Simulation summary

crystal & case & functional & remark & result \\
\hline
O-vacancy complex with 2 N in place of 2 neighboring O, near the interface between amorphous Al$_{2}$O$_{3}$ and the amorphous InGaZnO$_{4}$ beneath it & 1.5 Å deep in a-InGaZnO$_{4}$, measured from interface 1 & HISS & one site in one model; a metastable level in HSE06; the same calculation in HSE06 missed its lab check & ε(+1/0) − E$_{VBM}$, a-InGaZnO$_{4}$ 2.06 eV \\
interstitial oxygen near the interface between amorphous HfO$_{2}$ and the underlying amorphous InGaZnO$_{4}$ & 1.8 Å into the amorphous HfO2 from interface 1, bonded to 3 Hf at charge +2, bonded to 1 Ga + 2 Hf + 1 In at charge -2 & TASK & one site in one model; the defect moves or rebonds away from this site; not converged with the cell's size; the same calculation in HSE06 missed its lab check & ε(+2/0) − E$_{VBM}$, a-InGaZnO$_{4}$ 0.46 eV \\
oxygen vacancy with incorporated nitrogen near the interface of amorphous SiO$_{2}$ on amorphous InGaZnO$_{4}$, model 2 & 2.3 Å deep in a-InGaZnO$_{4}$, measured from interface 1 & HSE06 & one site in one model; the glass itself may hold the carrier; includes a wider rearrangement of the stack; this method missed its lab check & ε(+1/-1) − E$_{VBM}$, a-InGaZnO$_{4}$ 2.08 eV \\